First-principles data

When Hf6Nb2CrIn3 (space group Cmmm) is calculated with optPBE-vdW, the formation energy from the elements is -0.08 eV/atom.
When monoclinic PbCd₂SeS₂ (space group Cm, no. 8) is calculated with rev-vdW-DF2, the formation energy from the elements is -0.55 eV/atom.
When tetragonal ordered ZnSe₀.₅Te₀.₅ (space group P4̄m2, no. 115) is calculated with r2SCAN meta-GGA, the formation energy from the elements is -0.68 eV/atom.
When tetragonal indium scandium aluminum antimonide InScAl₂Sb₄ (space group I4̄, no. 82) is calculated with vdW-DF2, the formation energy from the elements is -0.33 eV/atom.
When Hf2AlB6 (space group P6/mmm) is calculated with MACE-MPA-0 (machine-learned potential), the formation energy from the elements is -0.61 eV/atom.
When orthorhombic GeSi₃C₃Sn (space group Amm2, no. 38) is calculated with DFT-LDA (remark: doubtful: it includes the strain energy of another functional's geometry), the formation energy from the elements is 0.27 eV/atom.
When RuPd2NiGe2 (space group P-4m2) is calculated with HSE06 hybrid DFT (remark: doubtful: it includes the strain energy of another functional's geometry), the formation energy from the elements is -0.42 eV/atom.
We ran SevenNet-l3i5 (machine-learned potential) on monoclinic Cu₂ZnGeSe₂S₂ (space group C2, no. 5) and found that its formation energy from the elements is -0.41 eV/atom.
When CaRhSi (space group P4/nmm) is calculated with DFT (PBEsol), the formation energy from the elements is -0.87 eV/atom.
We ran r2SCAN+D3(BJ) on orthorhombic aluminum gallium oxide AlGaO₃ (space group Cmc2₁, no. 36) and found that its formation energy from the elements is -2.61 eV/atom.
We ran PET-OMat-S (machine-learned potential) on orthorhombic hafnium tantalum silicide HfTa₃Si₂ (space group Fmm2, no. 42) and found that its formation energy from the elements is -0.59 eV/atom.
When monoclinic La-Ru-Ir-Ag compound La₄RuIrAg₂ (space group Pm, no. 6) is calculated with AM05 (remark: doubtful: it includes the strain energy of another functional's geometry), the formation energy from the elements is -0.34 eV/atom.
When orthorhombic Zr-Pd-Li-Ag compound Zr₂Pd₂LiAg (space group Amm2, no. 38) is calculated with DFT-LDA, the formation energy from the elements is -0.43 eV/atom.
When hexagonal titanium niobium aluminum carbide TiNbAlC (space group P6̄m2, no. 187) is calculated with PBEsol+SOC (remark: doubtful: it includes the strain energy of another functional's geometry), the formation energy from the elements is -0.71 eV/atom.
When Sc2InAlN4 (space group Cmmm) is calculated with r2SCAN meta-GGA, the formation energy from the elements is -1.32 eV/atom.
When Ni7Al (space group I4/mmm) is calculated with HSE06 hybrid DFT (remark: doubtful), the formation energy from the elements is -0.26 eV/atom.
We ran r2SCAN meta-GGA on NiMgGe (space group P4/nmm) and found that its formation energy from the elements is -0.33 eV/atom.
When tetragonal Au₂ZnSiTe₄ (space group I4̄, no. 82) is calculated with HSE06 hybrid DFT, the formation energy from the elements is -0.22 eV/atom.
We ran r2SCAN meta-GGA on tetragonal lutetium silver gallium sulfide LuAg₂GaS₄ (space group I4̄, no. 82) and found that its formation energy from the elements is -1.00 eV/atom.
When CoNiSi2 (space group P4mm) is calculated with HSE06 hybrid DFT (remark: doubtful: it includes the strain energy of another functional's geometry), the formation energy from the elements is -0.33 eV/atom.
We ran PET-MAD-S 1.6 (machine-learned potential) on tetragonal InBF₄ (space group I4̄2m, no. 121) and found that its formation energy from the elements is -2.73 eV/atom.
We ran AM05 on rhombohedral Ni-Pb compound Ni₅Pb (space group R32, no. 155) and found that its formation energy from the elements is 0.14 eV/atom.
We ran r2SCAN meta-GGA on GaB4As3PSb (space group P1) and found that its formation energy from the elements is -0.07 eV/atom.
We ran DFT (PBEsol) on tetragonal strontium lead tin oxide SrPb₂SnO (space group P4/mmm, no. 123) and found that its formation energy from the elements is -0.84 eV/atom.
When tetragonal yttrium zirconium antimonide YZrSb (space group P4/nmm, no. 129) is calculated with HSE06 hybrid DFT, the formation energy from the elements is -0.98 eV/atom.
We ran rev-vdW-DF2 on tetragonal zirconium aluminum germanide ZrAl₂Ge (space group I4/mmm, no. 139) and found that its formation energy from the elements is -0.49 eV/atom.
We ran SevenNet-0 (machine-learned potential) on cubic ordered Mg₀.₇₅Hg₀.₂₅O (space group P4̄3m, no. 215) and found that its formation energy from the elements is -2.02 eV/atom.
When tetragonal Zr-Ti-Pd-In compound ZrTiPdIn (space group P4mm, no. 99) is calculated with DFT-LDA (remark: doubtful: it includes the strain energy of another functional's geometry), the formation energy from the elements is -0.46 eV/atom.
When Mo3Si4C7 (space group R3m) is calculated with HSE06 hybrid DFT, the formation energy from the elements is 0.18 eV/atom.
We ran r2SCAN meta-GGA on hexagonal Sr-Li compound SrLi₂ (space group P6/mmm, no. 191) and found that its formation energy from the elements is 0.04 eV/atom.
We ran DFT (PBEsol) on hexagonal zirconium tantalum gallium carbide ZrTa₂GaC₂ (space group P6₃mc, no. 186) and found that its formation energy from the elements is -0.73 eV/atom.
When trigonal Zr₃SSe₅ (space group P3m1, no. 156) is calculated with DFT-LDA (remark: doubtful: it includes the strain energy of another functional's geometry), the formation energy from the elements is -1.38 eV/atom.